DFT results

According to DFT-r2SCAN, Ti on the Ni site at the coincidence interface between NiAl(110) and Si-terminated 3C-SiC(111) (most favorable segregation site, 1 solute per 1.16 nm², supercell with 10:14 surface cells, rotation angle 10.9°, in-plane strains in SiC of 1.4% and -0.6%) (remark: an idealized interface, with no sites tried inside the SiC) has a distance between the titanium solute and its closest carbon neighbor of 2.37 Å, a distance between the titanium solute and its closest aluminum neighbor of 2.62 Å, a distance between the titanium solute and its closest silicon neighbor of 2.63 Å, a distance between the titanium solute and its closest nickel neighbor of 2.79 Å, a Bader charge of the titanium solute of 1.04 e and a Hirshfeld-partitioned magnetic moment of solute Ti of 0.00 μ_B.